Simulation summary

r2SCAN predicts that SrPbGeO4 [P212121] has an rms displacement of Ge along the a axis at 298 K of 0.075 Å, a u_rms(Ge) along b at 298 K of 0.078 Å, a 298 K rms displacement ⟨u_c²⟩^(1/2) of germanium atoms of 0.072 Å, an rms displacement of O along the a axis at 298 K of 0.104 Å, a u_rms(O) along b at 298 K of 0.104 Å and a 298 K rms displacement ⟨u_c²⟩^(1/2) of oxygen atoms of 0.111 Å.
r2SCAN predicts that SrPtO3 [Cmcm] has an rms displacement of O along the a axis at 298 K of 0.072 Å, a u_rms(O) along b at 298 K of 0.070 Å and a 298 K rms displacement ⟨u_c²⟩^(1/2) of oxygen atoms of 0.072 Å.
r2SCAN predicts that MnNbP [Pnma, No. 62] has an rms displacement of P along the a axis at 298 K of 0.061 Å, a u_rms(P) along b at 298 K of 0.058 Å and a 298 K rms displacement ⟨u_c²⟩^(1/2) of phosphorus atoms of 0.064 Å.
r2SCAN gives cesium tetrafluoroaurate(III) [Immm, No. 71] an rms displacement of Cs along the a axis at 298 K of 0.162 Å, a u_rms(Cs) along b at 298 K of 0.164 Å, a 298 K rms displacement ⟨u_c²⟩^(1/2) of cesium atoms of 0.133 Å, an rms displacement of Au along the a axis at 298 K of 0.138 Å, a u_rms(Au) along b at 298 K of 0.149 Å and a 298 K rms displacement ⟨u_c²⟩^(1/2) of gold atoms of 0.117 Å.
r2SCAN predicts that Au₂Ca [Imma, No. 74] has an rms displacement of Ca along the a axis at 298 K of 0.132 Å, a u_rms(Ca) along b at 298 K of 0.104 Å, a 298 K rms displacement ⟨u_c²⟩^(1/2) of calcium atoms of 0.139 Å, an rms displacement of Au along the a axis at 298 K of 0.133 Å, a u_rms(Au) along b at 298 K of 0.141 Å and a 298 K rms displacement ⟨u_c²⟩^(1/2) of gold atoms of 0.136 Å.
r2SCAN gives YGd₇O₁₂ [I2₁2₁2₁, No. 24] an rms displacement of Gd along the a axis at 298 K of 0.065 Å, a u_rms(Gd) along b at 298 K of 0.065 Å, a 298 K rms displacement ⟨u_c²⟩^(1/2) of gadolinium atoms of 0.065 Å, an rms displacement of Y along the a axis at 298 K of 0.063 Å, a u_rms(Y) along b at 298 K of 0.064 Å and a 298 K rms displacement ⟨u_c²⟩^(1/2) of yttrium atoms of 0.064 Å.
r2SCAN+rVV10 gives BaSrMgSb2 [Cmc21] an rms displacement of Mg along the a axis at 298 K of 0.103 Å, a u_rms(Mg) along b at 298 K of 0.114 Å, a 298 K rms displacement ⟨u_c²⟩^(1/2) of magnesium atoms of 0.131 Å, an rms displacement of Sb along the a axis at 298 K of 0.092 Å, a u_rms(Sb) along b at 298 K of 0.104 Å and a 298 K rms displacement ⟨u_c²⟩^(1/2) of antimony atoms of 0.126 Å.
r2SCAN gives gadolinium disilicate [Pnma, No. 62] an rms displacement of Gd along the a axis at 298 K of 0.067 Å, a u_rms(Gd) along b at 298 K of 0.065 Å, a 298 K rms displacement ⟨u_c²⟩^(1/2) of gadolinium atoms of 0.076 Å, an rms displacement of Si along the a axis at 298 K of 0.065 Å, a u_rms(Si) along b at 298 K of 0.067 Å and a 298 K rms displacement ⟨u_c²⟩^(1/2) of silicon atoms of 0.063 Å.
r2SCAN+rVV10 predicts that Rb2MgTe2 [Ibam] has an rms displacement of Te along the a axis at 298 K of 0.170 Å, a u_rms(Te) along b at 298 K of 0.159 Å and a 298 K rms displacement ⟨u_c²⟩^(1/2) of tellurium atoms of 0.141 Å.
r2SCAN+rVV10 gives PdGeSe₃ [C2/m, No. 12] an rms displacement of Pd along the a axis at 298 K of 0.136 Å, a u_rms(Pd) along b at 298 K of 0.087 Å, a 298 K rms displacement ⟨u_c²⟩^(1/2) of palladium atoms of 0.112 Å, an rms displacement of Ge along the a axis at 298 K of 0.140 Å, a u_rms(Ge) along b at 298 K of 0.090 Å and a 298 K rms displacement ⟨u_c²⟩^(1/2) of germanium atoms of 0.118 Å.
r2SCAN gives Sr2ZnPN [P21/m] an rms displacement of P along the a axis at 298 K of 0.093 Å, a u_rms(P) along b at 298 K of 0.080 Å, a 298 K rms displacement ⟨u_c²⟩^(1/2) of phosphorus atoms of 0.109 Å, an rms displacement of N along the a axis at 298 K of 0.084 Å, a u_rms(N) along b at 298 K of 0.093 Å and a 298 K rms displacement ⟨u_c²⟩^(1/2) of nitrogen atoms of 0.102 Å.
r2SCAN predicts that Sr₄NaSb₃O₁₂ [P2₁/c, No. 14] has an rms displacement of Na along the a axis at 298 K of 0.082 Å, a u_rms(Na) along b at 298 K of 0.080 Å, a 298 K rms displacement ⟨u_c²⟩^(1/2) of sodium atoms of 0.082 Å, an rms displacement of Sr along the a axis at 298 K of 0.091 Å, a u_rms(Sr) along b at 298 K of 0.087 Å and a 298 K rms displacement ⟨u_c²⟩^(1/2) of strontium atoms of 0.088 Å.
r2SCAN gives CaAs₂ [P2₁/m, No. 11] an rms displacement of Ca along the a axis at 298 K of 0.105 Å, a u_rms(Ca) along b at 298 K of 0.097 Å, a 298 K rms displacement ⟨u_c²⟩^(1/2) of calcium atoms of 0.108 Å, an rms displacement of As along the a axis at 298 K of 0.101 Å, a u_rms(As) along b at 298 K of 0.090 Å and a 298 K rms displacement ⟨u_c²⟩^(1/2) of arsenic atoms of 0.113 Å.
r2SCAN+rVV10 gives Ba₃GeS₅ [Pnma, No. 62] an rms displacement of Ba along the a axis at 298 K of 0.111 Å, a u_rms(Ba) along b at 298 K of 0.103 Å, a 298 K rms displacement ⟨u_c²⟩^(1/2) of barium atoms of 0.119 Å, an rms displacement of Ge along the a axis at 298 K of 0.094 Å, a u_rms(Ge) along b at 298 K of 0.088 Å and a 298 K rms displacement ⟨u_c²⟩^(1/2) of germanium atoms of 0.092 Å.
r2SCAN predicts that Zr2Ni2GaBi [I-42d] has a 298 K rms displacement ⟨u_c²⟩^(1/2) of bismuth atoms of 0.067 Å and a √⟨u_⊥c²⟩ of Bi at 298 K of 0.063 Å.
r2SCAN+U gives SrCo₃P₃O₁₂ [Imma, No. 74] an rms displacement of Sr along the a axis at 298 K of 0.090 Å, a u_rms(Sr) along b at 298 K of 0.100 Å, a 298 K rms displacement ⟨u_c²⟩^(1/2) of strontium atoms of 0.074 Å, an rms displacement of Co along the a axis at 298 K of 0.069 Å, a u_rms(Co) along b at 298 K of 0.067 Å and a 298 K rms displacement ⟨u_c²⟩^(1/2) of cobalt atoms of 0.078 Å.